DFT results

otherwise clean Si(001) surface in its 2×1 reconstruction under −1.5% in-plane strain, reaction GeH3* → GeH2* + H* (decomposition of an adsorbed fragment; the group's H moves to a surface Si atom that is three or more bonds from its site, and its Ge atom bonds to a surface Si atom that is bonded to its site) at the two atoms of one dimer (Si-GeH3 and Si-H), 2.29 nm² supercell by transition-state theory on r2SCAN+rVV10 (remark: this method missed its lab check on barriers; a bare dimer is flat rather than buckled in some state; a lower path may exist; its electronic state is in doubt; other bonds change too; the path was followed in a higher electronic state) -> log10 of the rate constant in s⁻¹ at 400 °C 6.5, log10 of the rate constant in s⁻¹ at 600 °C 7.8, log10 of the rate constant in s⁻¹ at 800 °C 8.7, log10 of the rate constant in s⁻¹ at 1000 °C 9.2
hydroxylated α-cristobalite SiO2(101) with 4.9 single silanols per nm², reaction O-AlEt2* → O-Al(CH2CH2)* + C2H6 (hydrogen transfer between ligands; following O-H* + AlEt3 → O-AlEt2* + C2H6; the grafted Al is bonded to one O and one OH of the surface), 1.63 nm² supercell by transition-state theory on RPBE//r2SCAN+rVV10 (remark: not checked against measurements; a lower path may exist) -> log10 of the rate constant in s⁻¹ at 100 °C -25.6, log10 of the rate constant in s⁻¹ at 200 °C -17.5, log10 of the rate constant in s⁻¹ at 300 °C -12.1, log10 of the rate constant in s⁻¹ at 400 °C -8.4
Si0.5Ge0.5(100)-(2×1), with one H on each dimer atom, etch step (*Ge)2(*SiH)GeH + HF(g) + HF(g) → (*Ge)2(*SiH)GeF + HF(g) + H2(g) (HF replacing H, with a second HF as the proton's relay), 1.22 nm² cell by transition-state theory on ωB97M-V//r2SCAN+rVV10 (remark: r2SCAN+rVV10 missed its lab check on barriers; one random arrangement of the alloy) -> log10(k/s⁻¹) from the adsorbed state at 25 °C -8.2, log10(k/s⁻¹) from the adsorbed state at 250 °C 0.2, log10(k/s⁻¹) from the adsorbed state at 600 °C 4.7